formula, case, functional, remark, "formation energy of the added H (relative to H2 at 0 K, uncorrected) [eV]"
shorted metal-ferroelectric-metal structure of Pca2_1 Hf0.5Zr0.5O2(111) with Ru(0001) as top and bottom electrodes, "6 cation planes thick, ordered alloy, hcp Ru strained to fit the film, abrupt single-domain model, polarization counted from cubic fluorite, polarized from bottom to top, with one added H atom in the bottom electrode, one per 45 Å², neutral cell", PBEsol with a finer k-mesh on r²SCAN+rVV10 geometries, not checked against measurements, 0.05